Calculated properties

[r2SCAN on HSE06 geometries] m-hafnium dioxide, Ca dopant on a Hf site next to a S dopant on an O site, charge -1, spin 1/2, on the O site with 3 Hf at a mean 2.08 Å, about C1 symmetry, nucleus: O with 3 Hf at 2.08 to 2.15 Å, 2.57 Å from the atom with the most spin (remark: this charge is never the stable one; the sign means little, as η is near 1): ¹⁷O CQ = -1.23 MHz